Within DFT (r2SCAN), a Ti$_{5}$Si$_{3}$(110) slab (space group I4/mcm, #140) (2 Ti termination above Ti$_{2}$Si$_{2}$) is found to have a work function of 3.5 eV. Measurements on Ti5Si3 (P63/mcm) find a work function of 3.71 eV.